Simulation summary

optB88-vdW//rev-vdW-DF2 gives AlCl* on Rh(211) (remark: the same calculation in rev-vdW-DF2 missed its lab check) an adsorption energy E$_{ads}$ (negative = bound) of -3.96 eV and a formation energy relative to Al(s), HCl(g) and H$_2$(g) of -3.76 eV.
r2SCAN+rVV10 gives atomic N adsorbed on Si(111), with one CH3 on each top Si atom (0.87/nm² coverage) (remark: not checked against measurements; a bond of the surface opens) an adsorption energy (negative if bound) of -3.81 eV and an adsorption energy with respect to 1/2 N$_2$(g) of 0.98 eV.